Calculated properties

rev-vdW-DF2 predicts that PF2O_ads on rhodium (100) has a shortest bond from adsorbate O to surface Rh of 2.19 Å, a shortest bond from adsorbate P to surface Rh of 2.21 Å, a O-P bond length within the adsorbate of 1.58 Å and a P-F bond length within the adsorbate of 1.59 Å.